r2SCAN+rVV10//rev-vdW-DF2 gives the reaction Mo(PhEt)* + O* → Mo(cyclo[C(CHCH3)CHCHCHCHCH])* + OH* on Mo(110) (PhEt: ethylbenzene) (remark: the same calculation in rev-vdW-DF2 missed its lab check) an E_act vs. separately adsorbed reactants of 1.29 eV.